DFT results

gas-phase DI channel e⁻ + ClNO₂ → 2e⁻ + NO₂⁺ + Cl
functional: B2GP-PLYP-D3(BJ)//ωB97X-D3(BJ)
remark: not checked against measurements
thermodynamic energy threshold E_thr at 0 K: 10.84 eV

Ar + Au system (two neutral atoms in free space), sign convention: + for a positive Au end, state: lowest found
functional: scalar-relativistic r2SCAN
μ(R = 2.2 Å): -2.34 D
μ(R = 2.4 Å): -1.93 D
μ(R = 2.6 Å): -1.47 D
μ(R = 2.8 Å): -1.05 D
μ(R = 3 Å): -0.72 D

6-cation-layer free-standing (0001) slab of hexagonal wurtzite AlN (P63mc), 2×2 slab model with a 33 Å² cross section, F⁻/H⁺ added to the positive/negative side, 3 per side
functional: r2SCAN+rVV10
remark: not checked against measurements; sensitive to the arrangement of H; the k-mesh can miss a band edge
ionisation energy E_I on the P+ side: 9.29 eV
ionization energy of the negative polar surface: 3.91 eV
EA (positive polar face): 6.16 eV
electron affinity (EA) on the face with negative polarisation charge: 0.79 eV
theoretical band gap (counting any surface states): 3.1 eV

Ir(111): SiH₃OC(CF₃)(CHC(CF₃)(O))* -> SiH₂OC(CF₃)(CHC(CF₃)(O))* + H*
functional: rev-vdW-DF2
remark: this method missed its lab check; the path may rise further; it probably has a faster way to split; only an estimate, as no saddle converged
E_a from the adsorbed reactant: 0.12 eV
transition-state energy referenced to the vapor-phase reactant: -0.09 eV

monoclinic HfO2(001) between Ti3AlC(001) electrodes, Al on Hf's site (2.8 Å into the monoclinic HfO2(001) from the electrode's outer plane; nearest its centre are Al at 0.0 Å, O at 1.8 Å and O at 1.8 Å) in a stack
functional: PBEsol on r2SCAN geometries
remark: atoms' shifts narrowly missed their lab check; one small model of the interface; the stack's own moments are left out
defect-induced initial-state ΔE_B(O 1s) for one atom at a distance of 3.3 Å from the defect center: -0.09 eV
defect-induced initial-state ΔE_B(Ti 2p) for one atom at a distance of 3.3 Å from the defect center: 0.23 eV
initial-state ΔBE(Hf 4f) due to the defect (single atom, lower ΔBE of 2 site types 3.4 Å from defect center): -0.08 eV
initial-state Hf 4f core-electron binding energy shift (ΔCEBE) induced by the defect on one atom lying 3.4 Å from its centre, the higher in value of 2 classes at that radius: -0.02 eV
defect-induced initial-state ΔE_B(Al 2p) for one atom at a distance of 3.5 Å from the defect center: -0.01 eV
defect-induced initial-state ΔE_B(Ti 2p) for one atom at a distance of 3.5 Å from the defect center: -0.02 eV

gas-phase oxidative addition of CH₃OH to Ir(acac) to form IrH(CH₃O)(acac), acac: acetylacetonate
functional: transition-state theory with Eckart tunneling on PW6B95-D3(BJ)//ωB97X-D3(BJ)
remark: the same calculation in ωB97M-V missed its lab check on rates; in ωB97M-V at 300 °C it's limited by collisions, so only an upper bound; overstated, as the saddle lies below the reactants; may be far slower at low pressure
log10(k_∞/cm³ molecule⁻¹ s⁻¹) at 100 °C: -9.4
log10(k_∞/cm³ molecule⁻¹ s⁻¹) at 200 °C: -9.3
log10(k_∞/cm³ molecule⁻¹ s⁻¹) at 300 °C: -9.4
log10(k_∞/cm³ molecule⁻¹ s⁻¹) at 400 °C: -9.8

extra Ba atom in organosilicate glass (SiCOH) with one methyl group to each Si, in the 0 charge state, mean over the most stable site of each cell
functional: r2SCAN
remark: not checked against measurements; the glass is a bond-switching model
E_sol (ref. bulk Ba): -0.02 eV
solution energy relative to a free Ba atom: -2.03 eV

the reaction RuO3(OH)* → RuO3* + OH* on Al-terminated RuAl(100)
functional: harmonic transition-state theory on r2SCAN+rVV10//rev-vdW-DF2
remark: the same calculation in rev-vdW-DF2 missed its lab check on barriers
log10(k_1/s⁻¹), forward step, T = 200 °C: 8.1
log10(k_1/s⁻¹), forward step, T = 300 °C: 9.0
log10(k_1/s⁻¹), forward step, T = 400 °C: 9.6
log10 of the reverse rate constant in s⁻¹ at 300 °C, per site at unit coverages: 11.6

β-phase Si₃N₄ (0001) surface with areal densities of 6.0 NH₂/nm² and 6.0 NH/nm², band of the scissor of NH2 bonded to Si (6 modes per cell) at the reacting site before the step N-MoF5* + N2H4 → N-MoF4(NHNH2)* + HF (earlier: MoF6 binds at N-H and loses F as HF; one surface proton had also moved), 1.5 nm² per periodic cell
functional: rev-vdW-DF2
remark: not checked against measurements
per-cell infrared absorption intensity for light polarized normal to the surface: 140 km/mol

B3-type GaN with cation-site occupancies of 25% Ca and 25% Si, fully relaxed, single Ga₂₄Ca₁₂Si₁₂N₄₈ SQS
functional: r2SCAN+rVV10
remark: not checked against measurements
energy referenced to the wurtzite polymorph: 82.9 meV per formula unit

LaMgCu2 (P63/mmc), r2SCAN structure
functional: r2SCAN
a-axis ρ₀λ figure of merit in the constant-mean-free-path approximation: 10.6 ×10⁻¹⁶ Ω m²
c-axis ρ₀λ figure of merit in the constant-mean-free-path approximation: 23.9 ×10⁻¹⁶ Ω m²
ρ·λ (constant-MFP model, with ρ taken as 3/Tr σ): 13.0 ×10⁻¹⁶ Ω m²

amorphous MoO₃ with 4.1 OH/nm² (model of the native oxide on Mo), reaction O-H* + MoCl5 → O-MoCl4* + HCl at a full inhibitor layer of aniline (bound by aniline + OH* → C6H6N* + H2O; 2.7 per nm²), less one molecule per cell,, in-plane cell area 1.46 nm²
functional: HSE06-D3(BJ)//r2SCAN+rVV10
remark: not checked against measurements; from a constrained structure, not a true saddle; one patch of a glass that a learned potential made; the constraint may raise the top
ΔE_TS (vs. separated reactants): -1.00 eV
E_a from the adsorbed state: 0.89 eV
change in transition-state energy due to the inhibitor (inhibited − uninhibited, most favorable site on each): -0.87 eV